DFT results

[AM05] NiAs-type ScTe, +2% [11̄00] uniaxial strain, lateral dimensions fixed (remark: doubtful): mean Fermi velocity ⟨vF⟩ = 2.841 10⁵ m/s
[r2SCAN+SOC] Mg₂AuIn in Fm3̄m (remark: doubtful): mean Fermi velocity ⟨vF⟩ = 13.32 10⁵ m/s
[HSE03+SOC] AgAu in P4/nmm (remark: doubtful): mean Fermi velocity ⟨vF⟩ = 11.91 10⁵ m/s
[HSE06] Nb₂C in P3̄m1 (remark: doubtful): mean Fermi velocity ⟨vF⟩ = 3.600 10⁵ m/s
[vdW-DF-C09] LaAl2Sb in P4/mmm (remark: doubtful): mean Fermi velocity ⟨vF⟩ = 5.972 10⁵ m/s
[r²SCAN] Ni2CuGa in P4/mmm (remark: doubtful): mean Fermi velocity ⟨vF⟩ = 3.980 10⁵ m/s
[optB88-vdW] Zn₂PtAg in P4/mmm (remark: doubtful): mean Fermi velocity ⟨vF⟩ = 9.252 10⁵ m/s
[LDA] VPd in P4/nmm (remark: doubtful): mean Fermi velocity ⟨vF⟩ = 2.430 10⁵ m/s
[HSEsol] InBi in P4/nmm, +2.25% [100]/[001] shear strain: mean Fermi velocity ⟨vF⟩ = 7.405 10⁵ m/s, strain energy = 1.550 meV/atom, shear component of the stress tensor = 0.743 GPa
[MVS] Pd3Ag in Pm-3m, -0.75% biaxial strain in the (001) plane (remark: doubtful): mean Fermi velocity ⟨vF⟩ = 2.967 10⁵ m/s
[PBEsol] HfTi2In in P4/mmm (remark: doubtful): mean Fermi velocity ⟨vF⟩ = 2.193 10⁵ m/s
[BEEF-vdW] half-Heusler MgCuSb in F-43m (remark: doubtful): mean Fermi velocity ⟨vF⟩ = 6.664 10⁵ m/s
[optB88-vdW] La2IrNi in R3m (remark: doubtful): mean Fermi velocity ⟨vF⟩ = 2.422 10⁵ m/s
[r²SCAN] Hf₂InGa in P4/mmm (remark: doubtful): mean Fermi velocity ⟨vF⟩ = 4.646 10⁵ m/s
[PBEsol+SOC] Pd₃In in Pm3̄m (remark: doubtful): mean Fermi velocity ⟨vF⟩ = 3.481 10⁵ m/s
[PBEsol] L12 Pt₃Cu in Pm3̄m (remark: doubtful): mean Fermi velocity ⟨vF⟩ = 4.141 10⁵ m/s
[SOGGA] HfNi₃ in Pm3̄m, at the lattice parameters of HfIr₃: mean Fermi velocity ⟨vF⟩ = 1.608 10⁵ m/s, highest spin magnetic moment among all atomic sites = 0.000 μ_B
[vdW-DF3-opt2] NiPt in Pm3̄m (remark: doubtful): mean Fermi velocity ⟨vF⟩ = 2.909 10⁵ m/s
[HSE06] WMoIrAl in Pmmm (remark: doubtful): mean Fermi velocity ⟨vF⟩ = 4.671 10⁵ m/s
[BEEF-vdW] Au2AgZn in Pm (remark: doubtful): mean Fermi velocity ⟨vF⟩ = 10.28 10⁵ m/s
[WC] ScZrRuCo in F4̄3m, at the lattice parameters of ScZrRuIr (remark: doubtful): mean Fermi velocity ⟨vF⟩ = 3.734 10⁵ m/s
[r²SCAN] TaPd₂ in Immm, (001) biaxial strain, ε = +2.4%: mean Fermi velocity ⟨vF⟩ = 5.138 10⁵ m/s, strain energy = 19.84 meV/atom, mean in-plane normal stress in the tension-positive convention = 8.362 GPa
[r²SCAN] TiBiSe2 in P-6m2: mean Fermi velocity ⟨vF⟩ = 6.710 10⁵ m/s, spin polarization near the Fermi level = 23.94 %, highest spin magnetic moment among all atomic sites = 0.711 μ_B
[LDA] Ta₂WTi in Fm3̄m, at the lattice parameters of Ta₂WRu (remark: doubtful): mean Fermi velocity ⟨vF⟩ = 5.218 10⁵ m/s